Simulation summary

At the r2SCAN+rVV10 level, C20H24N2O6 (P-1) shows an E_above_hull of 270 meV/atom, an atomization energy per atom of 4.75 eV/atom and a crystal density of 1.42 g/cm3. According to r2SCAN meta-GGA, Li2Tl2PuS4 (C2/m) has an average QTAIM charge of Li of 0.87 e, an average QTAIM charge of Tl of 0.62 e, an average QTAIM charge of Pu of 1.95 e and an average QTAIM charge of S of -1.23 e. According to r2SCAN meta-GGA, Li2PbO3 (C2/c) has a r2SCAN band gap without spin-orbit coupling of 1.59 eV. According to r2SCAN+rVV10, Ba3Sb2P (P-62m) has a bulk elastic modulus of 34 GPa. According to r2SCAN+rVV10, InSn2Bi (Pmmn) has a reflectivity for light of wavelength 450 nm of 85 %, a reflectivity for light of wavelength 550 nm of 84 %, a reflectivity for light of wavelength 633 nm of 83 % and a reflectivity for light of wavelength 650 nm of 82 %. At the r2SCAN meta-GGA level, Cs3RuF7 (P4/mbm) shows a m_e* (∥ ab) of 33 m₀ and an electron m* (∥ c) of 16 m₀. At the r2SCAN meta-GGA level, Sc4NiC2Bi (P-6m2) shows a mean energy of the filled bismuth 6s states measured from the Fermi level of -11.41 eV, an occupation n_6p per Bi atom of 3.6 and a mean energy of the filled bismuth 6p states measured from the Fermi level of -3.20 eV. At the r2SCAN+U level, CrVO3 (P1) shows a magnetic moment per atom of 0.00 μ_B/atom. According to r2SCAN meta-GGA, Ba(O2)F (Cm) has a second-order elastic constant C46 of -1.0 GPa. At the r2SCAN meta-GGA level, SrPt2Al3 (C2/m) shows a ΔE_f of -0.96 eV/atom. At the r2SCAN meta-GGA level, Sr2BiPoO6 (P21/c) shows a Sr-4d N(E_F) per eV per Sr atom of 0.012, a Bi-6s N(E_F) per eV per Bi atom of 0.23, a Bi-6p N(E_F) per eV per Bi atom of 0.040, a Po-6p N(E_F) per eV per Po atom of 0.058 and an O-2p N(E_F) per eV per O atom of 0.16. At the r2SCAN meta-GGA level, Sr2Ni2Rh (Immm) shows a calculated bandgap energy of 0.00 eV. According to r2SCAN meta-GGA, LiSrNp2O8 (C2/m) has a ΔE_f of -2.84 eV/atom. According to r2SCAN meta-GGA, CaGd2O4 (Pnma) has an average QTAIM charge of Ca of 1.58 e, an average QTAIM charge of Gd of 2.08 e and an average QTAIM charge of O of -1.43 e. According to r2SCAN meta-GGA, Ba2Ir2GaSn3 (Cm) has an interband part of Im ε(ω) at a photon energy of 0.5 eV of 52, an interband part of Im ε(ω) at a photon energy of 0.75 eV of 44, an interband part of Im ε(ω) at a photon energy of 1 eV of 22, an interband part of Im ε(ω) at a photon energy of 1.25 eV of 19, an interband part of Im ε(ω) at a photon energy of 1.5 eV of 15 and an interband part of Im ε(ω) at a photon energy of 2 eV of 11. According to r2SCAN meta-GGA, BaPtZnIn (R3m) has a second-order elastic constant C11 of 105 GPa, a second-order elastic constant C12 of 57.7 GPa, a second-order elastic constant C13 of 32.1 GPa, a second-order elastic constant C33 of 71.1 GPa, a second-order elastic constant C44 of 11.8 GPa and a second-order elastic constant C14 of -3.9 GPa. According to r2SCAN meta-GGA, La2ScIn (P4/mmm) has an ω_p of 3.09 eV, an rms Fermi velocity ⟨v_F²⟩^(1/2) of 3.41 ×10⁵ m/s, a ρλ of 18.5 ×10⁻¹⁶ Ω m², a minimum plasma frequency of 2.71 eV, a largest principal plasma frequency of 3.26 eV and a figure of merit ρλ along the optimal transport axis of 17.3 ×10⁻¹⁶ Ω m². At the r2SCAN meta-GGA level, ScInWO6 (P-31c) shows a mean atomic volume of 11.9 Å³ per atom. According to r2SCAN+rVV10, BaDyCuTe3 (Cmcm) has an average QTAIM charge of Ba of 1.41 e, an average QTAIM charge of Dy of 1.77 e, an average QTAIM charge of Cu of 0.16 e and an average QTAIM charge of Te of -1.11 e. At the r2SCAN meta-GGA level, Ca2ZnIrO6 (C2/m) shows an E(VB) − E(VB−1) in the spin channel of the valence-band maximum of 0.29 eV. At the r2SCAN+rVV10 level, BaAg2Cl8 (I422) shows a density-of-states mass of conduction electrons of 1.9 m₀, a conduction band effective density of states N_c at room temperature of 6.8e+19 cm^-3, an energy separation to the next conduction band of 0.36 eV, a m_h* of 3.8 m₀, a hole density-of-states effective mass of 7.2 m₀ and a valence-band effective DOS at room temperature of 4.9e+20 cm^-3. At the r2SCAN+rVV10 level, Rb3As (P63/mmc) shows a ⟨V_Bader⟩(Rb) of 34.5 Å³ and a ⟨V_Bader⟩(As) of 62.9 Å³. According to r2SCAN meta-GGA, Ba2Au4In3Ge (P-4m2) has a bare Drude plasma energy of 4.05 eV, a minimum unscreened ħω_p over polarizations of 2.40 eV, a lowest plasmon energy of 10.12 eV, a plasmonic quality factor −ε_1/ε_2 at 633 nm of 0.76, a solar energy absorption of an opaque layer of 34 % and a luminous transmittance of a 10 nm thick film of 31 %. At the r2SCAN+rVV10 level, Bi4In2S9 (P-3c1) shows an effective mass of electrons of 0.30 m₀.